Calculated properties

crystal  space group  case  functional  remark  result
tantalum trialuminide (TaAl₃)  No. 139  slip by 1/2[11-1] on (112), glide plane in the 2.29 Å interlayer gap  LDA on r2SCAN geometries  not checked against measurements  unstable stacking fault energy (relaxed only along the normal) 1823 mJ/m²
perovskite compound BaTiO₃  -  (001) film, +2% biaxial epitaxial strain, Amm2, a_pc ≤ b_pc  r2SCAN+rVV10  not checked against measurements; the cell is polar, so this may be a frozen ferroelectric's response  ionic polarization from formal charges 28.6 μC/cm²
substitutional O on the Te site in freestanding 2H-MoTe₂ monolayer  -  -  r2SCAN+rVV10  a lower bound, as the guest's own compounds aren't counted; not checked against measurements  formation energy when neutral (Mo-rich, with O from O2 gas) -2.18 eV; formation energy when neutral (Te-rich, with O from O2 gas) -1.85 eV
rutile TiO2  -  (101) film strained 25% of the way to the lattice of WO2, space group P1, the ideal rutile cell's axes  r2SCAN+rVV10  not checked against measurements; its symmetry isn't settled  lattice constant a 4.593 Å; lattice constant b 4.660 Å; lattice constant c 2.942 Å; volume per formula unit 31.48 Å³; largest deviation of a cell angle from 90° 0.9 degrees
hydroxylated monoclinic HfO2(-111), with 2.3 terminal OH and 2.3 bridging OH per nm²  -  B atom (bonded to 3 Cl, and to O of the surface) of intact adsorbed BCl3, coverage 0.76 per nm²  r2SCAN on r2SCAN+rVV10 geometries  a bond of the surface opens  Bader charge of B (ground state) 2.12 e; Bader charge of B (with the core hole, counting its charge) 1.09 e; adsorbate's gain of Bader electrons with the core hole (which overstates the charge transfer) 0.48
polar orthorhombic ZrO₂ (space group 29) with cation-site Al at 6.25% and compensating O vacancies on 1.56% of the O sublattice  -  (111) layer, +2% biaxial strain, one quasi-random Zr₃₀Al₂O₆₃ structure, lowest polarization-inversion path found with no constraint on the path, 32 formula units  r2SCAN+rVV10  not checked against measurements; the polar phase is strongly distorted  switching barrier 60.4 meV per formula unit
Ni(111) slab with a CO adsorbate layer  -  surface cell area 0.85 nm²  r2SCAN+rVV10//rev-vdW-DF2  not checked against measurements; the surface itself rearranges; a forced packing, past saturation  mean adsorption energy per adsorbate (negative if bound) (16.5 per nm²) -1.25 eV
hexagonal germanium dioxide  -  interstitial W atom  DD-RSH-CAM  a lower state may be missing; the guest may have taken a host atom's site; this method missed its lab check on levels  zero phonon line (hole capture at charge +2) 4.83 eV; relaxation energy (hole capture at charge +2) 3.31 eV; emission peak if radiative (hole capture at charge +2) 1.52 eV; emission width at 300 K (hole capture at charge +2) 1.05 eV
Mg and Sn co-doped wurtzite AlN (25% and 25% of cation sites, respectively)  -  unstressed, disorder represented by a single Al₂₄Mg₁₂Sn₁₂N₄₈ quasirandom cell  DFT-PBEsol  -  longitudinal sound speed along c at open circuit 8.09 km/s
polar orthorhombic Hf₀.₅Zr₀.₅O₂ (space group 29) with cation-site Sr at 3.12% and compensating O vacancies on 1.56% of the O sublattice  -  film orientation (111), biaxial strain -1%, alloy model: one Zr₁₆Hf₁₅SrO₆₃ SQS, domain state: single, tensor axes: 1 = long axis, 3 = P direction from the fluorite reference  DFT-PBEsol  not checked against measurements  elastic constant C44 84 GPa; elastic constant C55 85 GPa; elastic constant C66 118 GPa
hydroxylated α-cristobalite SiO₂(101) (single silanols, 4.9 OH/nm²)  -  surface O atom (bonded to H and Si, and to Hf of the adsorbate; level with the adsorbate-free surface's top heavy atom) beside the adsorbed product of the step Hf-O-H* + Sn(NMe2)4 → Hf-O-Sn(NMe2)3* + HNMe2 (earlier: HfCl4 binds at O-H and loses Cl as HCl, then H2O replaces the grafted group's Cl with OH, releasing HCl (three times)), adsorbed at a surface density of 0.61 × 10¹⁴ per cm²  r2SCAN+rVV10  the product may have lower forms  bond length O-H 0.97 Å; bond length O-Si 1.67 Å; bond length O-Hf (to the adsorbate) 2.38 Å
NH₂/NH-terminated β-Si₃N₄(0001) with 6.0 NH₂ nm⁻² and 6.0 NH nm⁻²  -  C atom (in C10H24MoN3; bonded to 3 H and C; one of 6 alike) of the adsorbed product of the step N-H* + Mo(NtBu)2(NMe2)2 → N-Mo(NtBu)2(NMe2)* + HNMe2, adsorbed at a surface density of 0.67 × 10¹⁴ per cm²  r2SCAN ΔSCF on r2SCAN+rVV10 geometries  its lab check passed, but had no case like this; the product may have lower forms  core-level C 1s binding energy (from the vacuum level of the adsorbate-free surface, calibrated to one measured line) 289.14 eV
zinc-blende silicon carbide  -  interstitial As atom, chemical potentials referenced to the elemental phases  DFT-HSE06  a lower state may be missing; the guest may have taken a host atom's site; not checked against measurements  formation energy with Fermi level in mid gap 8.64 eV; most stable charge with Fermi level in mid gap 2 e; formation energy with Fermi level at valence band top (charge +2) 6.42 eV; formation energy with Fermi level at valence band top (charge +1) 7.59 eV
zinc-blende Si₀.₅Ge₀.₅  No. 216  Cd atom occupying a Si lattice site, ordered compound, not a random alloy, M_tot(q = -1) = 1 μB, M_tot(q = -2) = 0 μB  DFT-HSE06  such values missed their lab check  relaxation energy (charge -1, from the geometry of charge -2) 0.09 eV; Huang Rhys factor (charge -1, from the geometry of charge -2) 5.2; effective phonon energy (charge -1, along the -1/-2 configuration coordinate) 18 meV; relaxation energy (charge -2, from the geometry of charge -1) 0.14 eV; Huang Rhys factor (charge -2, from the geometry of charge -1) 7.1; effective phonon energy (charge -2, along the -1/-2 configuration coordinate) 20 meV
rhodium (Rh)  No. 225  free-standing 1.75 nm thick (110) film, 13 monolayers  PBEsol on rescaled r2SCAN geometries  functionals differ widely on its moments  largest atomic magnetic moment 0.00 μB
copper (Cu)  No. 225  Ti-S pair (Ti on Cu's site and S on Cu's site), supercell with 108 lattice sites  RPBE on rescaled r2SCAN geometries  the same calculation in r2SCAN missed its lab check on indium's pairs in Cu and Ag  binding energy (of the most stable configuration found, positive if they attract) 0.366 eV
polar orthorhombic (Pca21) ZrO2 with Lu on 6.25% of the cation sites and Ta on 6.25% of the cation sites  -  stress-free, one quasi-random Zr28Lu2Ta2O64 cell, lowest unconstrained path found for polarization reversal in 32 formula units  HSE06 on r2SCAN+rVV10 geometries  not checked against measurements; its saddle is one of uniform reversal  switching barrier 34.8 meV per formula unit
aluminum–ligand bond scission Al(N(CH₃)₂)Cl₂* → AlCl₂* + N(CH₃)₂* on Al/Ni-terminated NiAl(110)  -  -  RPBE//rev-vdW-DF2  this method puts whole depositions too far uphill  reaction energy (each species adsorbed separately) 0.75 eV
polar orthorhombic ZrO₂ (space group 29) with cation-site La at 6.25% and compensating O vacancies on 1.56% of the O sublattice  -  (001) film, 0% epitaxial strain, one Zr₃₀La₂O₆₃ SQS supercell  DFT (LDA)  not checked against measurements  mean static permittivity (at fixed strain) 25.8; static permittivity normal to the film (at fixed strain) 28.1; mean optical permittivity 5.45; static permittivity along the long axis a (at fixed strain) 22.0; static permittivity along b (at fixed strain) 27.1; static permittivity along the polar axis c (at fixed strain) 28.1
electron-impact fragmentation of InHFCl gas into the cation InFCl⁺ and the atomic anion H⁻  -  -  PBE0-D3(BJ)//ωB97X-D3(BJ)  not checked against measurements  thermochemical threshold energy at 0 K 10.70 eV
silicon (Si)  No. 227  recoiling Si atom, PKA coordinated by 4 Si, 144-atom supercell, 0 K, recoil direction [-0.04 -0.73 1], 35° from the direction to a bonded neighbor, impact parameter 0.6 Å with the Si atom 3.8 Å ahead, single trajectory, PKA energy 27.1 eV  r2SCAN molecular dynamics  -  distance of the struck atom from its site (at 37.71 fs) 3.23 Å; distance of the struck atom from its site (at 54.8 fs) 3.67 Å; distance of the struck atom from its site (at 84.35 fs) 4.44 Å
near-interface O vacancy in SiO₂/GaN(11̄00)  -  z = 0.7 Å into a-SiO₂ (z = 0 at interface 2), bonding neighbors: 1 Ga, 1 Si  DFT-HSE06  one site in one model; a metastable level; not converged with the cell's size; this method missed its lab check  transition level above valence band of GaN (+2/+1) 1.88 eV; transition level below conduction band of GaN (+2/+1) 1.33 eV; transition level above valence band of amorphous SiO2 (+2/+1) 3.12 eV; transition level below conduction band of amorphous SiO2 (+2/+1) 4.35 eV; transition level above valence band of GaN (+1/0) 1.06 eV; transition level below conduction band of GaN (+1/0) 2.15 eV
the aqueous cleavage of the Sc-O bond of ScF2(H2O)-OSc(OH)2(H2O) (a cluster model of Sc2O3) by F⁻  -  3 further explicit waters, etchant at 1 mol/L, a path on which the metal first binds the new group  ωB97M-V/C-PCM//B3LYP-D4  this method missed its lab check; the metal has fewer neighbors than in many solids, so may react far more easily than its film; the metal may hold too few waters; ωB97M-V's barriers on metals are below measured ones; forms with a further bridge, which can be much lower, were left out  Gibbs energy barrier at 25 °C (largest rise from the reactants or any minimum reached first) 64.6 kJ/mol; log10 of the Eyring rate per bond in s⁻¹ (25 °C, 1 mol/L of etchant) 1.5
an isolated pair of neutral Ga atoms  -  lowest electronic state found, relative to the separate atoms  scalar-relativistic r2SCAN  not checked against measurements  interaction energy (0.25 Å apart) 9829.1 eV; interaction energy (0.3 Å apart) 6468.7 eV; interaction energy (0.35 Å apart) 4301.8 eV; interaction energy (0.4 Å apart) 2919.5 eV; interaction energy (0.45 Å apart) 2061.4 eV; interaction energy (0.5 Å apart) 1505.3 eV
wurtzite aluminum nitride  No. 186  Pt atom occupying an Al lattice site  r2SCAN with HSE06 band edges  such peaks were too low in GaN  emission peak if radiative (hole capture at charge -1) 2.35 eV
gas-phase dissociative ionization e⁻ + InH2(NEtMe) → InH(NEtMe)⁺ + H + 2 e⁻  -  -  PBE0-D3(BJ)//ωB97X-D3(BJ)  not checked against measurements  thermochemical threshold energy at 0 K 9.13 eV
the gas-phase oxidative addition MoCp(CO)(NO) + HCl → MoHCpCl(CO)(NO)  -  -  PBE0-D3(BJ)//ωB97X-D3(BJ) (ωB97X-V for some structures)  the same calculation in ωB97M-V missed its lab check on activation energies  activation enthalpy at 298 K (from separated reactants, singlet path) -67.6 kJ/mol
zinc-blende ZnTe  -  interstitial N atom  G₀W₀@r2SCAN + r2SCAN+rVV10 relaxation energies  a lower state may be missing; spin-orbit coupling matters here, and is left out; a doubtful quasiparticle; not converged with the cell's size; not checked against measurements  transition level above valence band (0/-1) 1.14 eV
amorphous TiO₂ with 4.1 OH/nm²  -  reaction [C4H10O3P]H* + HfCl4 → [C4H10O3P]HfCl3* + HCl at a full inhibitor layer of butylphosphonic acid (bound by BuPO3H2 + OH* → PC4H10O3* + H2O; 3.4 per nm²), cell footprint 1.46 nm², gas pressure set to 10 Pa  transition-state theory on ωB97M-V//r2SCAN+rVV10  not checked against measurements; an unconfirmed saddle; one patch of a glass that a learned potential made; with estimated vibrations  Arrhenius activation energy of the reaction from the adsorbed state (250 °C) 0.94 eV; log10 of the rate constant of the reaction from the adsorbed state in s⁻¹ (250 °C) 4.0; log10 of the reaction probability per collision (250 °C) 0.0
SiO adsorbed on the Al-terminated Al₃Ti(110) surface  -  -  r2SCAN+rVV10//rev-vdW-DF2  the same calculation in rev-vdW-DF2 missed its lab check on binding energies; some starts fell apart, so it may be short-lived  harmonic free energy of adsorption at 10 Pa (200 °C) -1.61 eV; harmonic free energy of adsorption at 10 Pa (300 °C) -1.36 eV; harmonic free energy of adsorption at 10 Pa (400 °C) -1.11 eV
dissociative ionization of gaseous Rh(CO)₃(NO) to Rh(CO)₂(NO)⁺ + CO + 2e⁻ by electron impact  -  -  r2SCAN-D4//ωB97X-D3(BJ)  not checked against measurements; the double hybrid and the other functionals disagree  thermochemical threshold energy at 0 K 9.64 eV
bare Ru(0001) surface  -  MoO2Cl2 adsorbed, cell footprint 1.01 nm², gas pressure set to 10 Pa  transition-state theory on rev-vdW-DF2//r2SCAN+rVV10  this method missed its lab check on desorption; the adsorbed molecule has a nearly broken bond  log10 of the equilibrium fractional coverage by the intact molecule, ignoring reactions (250 °C) 0.0